Simulation summary

| compound | symmetry | method | magnitude of the Ti quadrupole coupling constant [MHz] | highest pure quadrupole resonance frequency of titanium [MHz] | zz component of the O electric-field-gradient tensor in its principal axis system [×10²¹ V/m²] | EFG asymmetry (O) | magnitude of the O quadrupole coupling constant [MHz] | highest pure quadrupole resonance frequency of oxygen [MHz] |
|---|---|---|---|---|---|---|---|---|
| CaTiO3 | R-3c | r2SCAN meta-GGA | 5.40 | 1.16 | -1.48 | 0.92 | 0.915 | 0.245 |